Computed values

Within PBEsol, niobium phosphide (NbP) [I4₁md] (+1.5% biaxial strain in the (001) plane) is found to have a strain normal to the (001) plane of -1.402 %. Within r2SCAN, Hf₃Zr₂O₁₀ [I4/mmm] (+1.5% biaxial strain in the (001) plane) is found to have a strain normal to the (001) plane of -0.507 %. Within PBEsol, rutile HfO2 [P42/mnm] (+0.8% biaxial strain in the (001) plane) is found to have a strain normal to the (001) plane of -0.499 %. Within PBE, EuNi₂As₂ [I4/mmm] (-0.8% biaxial strain in the (001) plane) is found to have a strain normal to the (001) plane of 0.904 %. Co₃Pt₂Ni₃ [P4̄m2] (-2% biaxial strain in the (001) plane) was studied in PBEsol, where its strain normal to the (001) plane equals 2.358 %. Cs2ClBr [P4mm] (-1% biaxial strain in the (001) plane) was studied in PBE, where its strain normal to the (001) plane equals 0.388 %. Within PBEsol, Na2MgZnAs2 [P-4m2] (-2% biaxial strain in the (001) plane) is found to have a strain normal to the (001) plane of 1.108 %. CoZnTe₂ [P4̄m2] (-1.5% biaxial strain in the (001) plane) was studied in PBEsol, where its strain normal to the (001) plane equals 1.884 %. InGaTe2 [I4/mcm] (+3.6% biaxial strain in the (001) plane) was studied in PBEsol, where its strain normal to the (001) plane equals -1.801 %. Within r2SCAN, kesterite-type CZTSe (-1.5% biaxial strain in the (001) plane) is found to have a strain normal to the (001) plane of 1.838 %. MnFePt6 [P4/mmm] (+1% biaxial strain in the (001) plane) was studied in PBE, where its strain normal to the (001) plane equals -1.148 %. Sr₂RuNbO₆ [I4/m] (+0.75% biaxial strain in the (001) plane) was studied in PBEsol, where its strain normal to the (001) plane equals -0.453 %. Within rVV10, SnGeO₂ [P4/nmm] (-1.5% biaxial strain in the (001) plane) is found to have a strain normal to the (001) plane of 1.149 %. Within PBEsol, WTi2 [I4/mmm] (-1.5% biaxial strain in the (001) plane) is found to have a strain normal to the (001) plane of 1.816 %. Within PBEsol, B₂PN [P4̄m2] (-0.8% biaxial strain in the (001) plane) is found to have a strain normal to the (001) plane of 0.376 %. C11b niobium disilicide (+0.5% biaxial strain in the (001) plane) was studied in LDA, where its strain normal to the (001) plane equals -0.242 %. matlockite-type BaFCl [P4/nmm] (+0.8% biaxial strain in the (001) plane) was studied in PBE, where its strain normal to the (001) plane equals -0.891 %. platinum dibismuthide (PtBi₂) [I4/mmm] (+1% biaxial strain in the (001) plane) was studied in PBE+D3(BJ), where its strain normal to the (001) plane equals -1.181 %. Within PBEsol, Ti₄CN [I4̄m2] (+1% biaxial strain in the (001) plane) is found to have a strain normal to the (001) plane of -0.565 %. Within PBEsol, Ba₂RuTaO₆ [P4/mmm] (+3.6% biaxial strain in the (001) plane) is found to have a strain normal to the (001) plane of -1.609 %. GaAl₆Sb₇ [I4̄m2] (-0.5% biaxial strain in the (001) plane) was studied in PBEsol, where its strain normal to the (001) plane equals 0.497 %. Within PBE, Ta₅Nb₅Si₆ [I4̄] (+0.8% biaxial strain in the (001) plane) is found to have a strain normal to the (001) plane of -0.578 %. Within PBEsol, beta-MoGe2 [I4/mmm] (+1% biaxial strain in the (001) plane) is found to have a strain normal to the (001) plane of -0.463 %. Within PBEsol, NaLiH₂ [P4/mmm] (-2% biaxial strain in the (001) plane) is found to have a strain normal to the (001) plane of 0.825 %. SnSi2C3 [I-4m2] (-2.4% biaxial strain in the (001) plane) was studied in PBEsol, where its strain normal to the (001) plane equals 1.883 %. Within PBE, paratellurite (tellurium dioxide) (+0.8% biaxial strain in the (001) plane) is found to have a strain normal to the (001) plane of -0.231 %. PdNi₆Al [P4/mmm] (+1.6% biaxial strain in the (001) plane) was studied in PBEsol, where its strain normal to the (001) plane equals -2.080 %. Within PBE, Ba2ZrTiO6 [P4mm] (-2.4% biaxial strain in the (001) plane) is found to have a strain normal to the (001) plane of 4.069 %. MnCuCd2 [P4/mmm] (+2.4% biaxial strain in the (001) plane) was studied in PBE, where its strain normal to the (001) plane equals -4.262 %. W₃MoO₁₂ [P4mm] (-1.5% biaxial strain in the (001) plane) was studied in PBEsol, where its strain normal to the (001) plane equals 1.528 %. TiHfCN [P4/mmm] (+1% biaxial strain in the (001) plane) was studied in PBEsol, where its strain normal to the (001) plane equals -0.393 %. Ba₂TiSnO₆ [P4/mmm] (-2.25% biaxial strain in the (001) plane) was studied in PBEsol, where its strain normal to the (001) plane equals 1.613 %.